Within DFT-HSE06, Pb3Zr2HfO9 (P3m1) is found to have a theoretical bandgap of 4.2 eV. Within DFT-r2SCAN, Cs2TiBr5I (I4mm) (-0.5% biaxial strain in the (110) plane) is found to have a cell parameter a of 7.812 angstrom, a lattice parameter c of 10.84 angstrom, a mass density of 4.218 g/cc, an average nearest-neighbour interatomic distance of 2.848 angstrom, a minimum distance from Cs to its nearest neighbors of 3.866 angstrom and a first-shell Cs bond distance (max.) of 3.909 angstrom.